Simulation summary

formula; space group; case; method; remark; highest Γ-point phonon frequency [cm^-1]
cubic Mg2AgZn; No. 225; at 8 GPa; DFT (PBEsol); without LO-TO splitting; 284
cubic Al3BAs4; No. 215; -; DFT (LDA); without LO-TO splitting; 535
CaI2; Pnnm; +0.8% uniaxial strain along [010]; DFT (PBEsol); without LO-TO splitting; 193
cubic BaTaO3; No. 221; -; MACE-MPA-0 (machine-learned potential); without LO-TO splitting; 472
CdZn; Fd-3m; -; PET-OMat-S (machine-learned potential); without LO-TO splitting; 110
1T-rhodium ditelluride; -; +1.2% biaxial strain in the (0001) plane; PET-MAD-S 1.6 (machine-learned potential); without LO-TO splitting; 177
rock-salt vanadium nitride; -; -; DFT (r2SCAN); without LO-TO splitting; 381
PbFCl-type bismuth oxide bromide; -; +0.75% uniaxial strain along [100]; rev-vdW-DF2; without LO-TO splitting; 448
B2 ZrZn; -; -; PET-OMat-S (machine-learned potential); without LO-TO splitting; 172
tetragonal CoPd2Si6; No. 139; -; PET-OMat-S (machine-learned potential); without LO-TO splitting; 364
orthorhombic KCaBr2I; No. 51; -; AM05; without LO-TO splitting; 216
hcp lithium metal; No. 194; +3.6% biaxial strain in the (11-20) plane; MEAM (force field); without LO-TO splitting; 230